According to r2SCAN+rVV10, Ca3MgSnTe5 (space group Imm2, orthorhombic) has a formation energy of -1.38 eV/atom.
At the DFT (r2SCAN) level, DyRuSi (space group Pnma, orthorhombic) shows a formation energy of -0.89 eV/atom.
At the r2SCAN+rVV10 level, Sr5Ta4O15 (space group P-3m1) shows a formation energy of -3.37 eV/atom.
At the DFT (r2SCAN) level, BaRu2Sb2 (space group I4/mmm, tetragonal) shows a formation energy of -0.53 eV/atom.
At the DFT (r2SCAN) level, Rb2Cu2HfTe4 (space group P4_2/mcm, tetragonal) shows a formation energy of -0.86 eV/atom.
According to DFT (r2SCAN), Ba3Sr4Ge13 (space group Cmcm, orthorhombic) has a formation energy of -0.56 eV/atom.
At the HSEsol level, orthorhombic Sr2ScGaO5 shows a formation energy of -3.01 eV/atom.
According to r2SCAN+rVV10, Bi11Te10Se4Cl6 (space group R-3m) has a formation energy of -0.54 eV/atom.
According to DFT (r2SCAN), Mg6Pd5HfBr36 (space group C2, monoclinic) has a formation energy of -0.98 eV/atom.
At the DFT (r2SCAN) level, Sc8In23MoS48 (space group R3, rhombohedral) shows a formation energy of -1.08 eV/atom.
At the r2SCAN+rVV10 level, Ta28AgTe4Se4 (space group P-42m, tetragonal) shows a formation energy of -0.23 eV/atom.
At the r2SCAN+rVV10 level, ilmenite-type MgGeO3 (space group R-3, rhombohedral) shows a formation energy of -2.41 eV/atom. Experimentally, MgGeO3 (phase not stated) has a formation enthalpy of -1208.3 kJ/mol (298 K).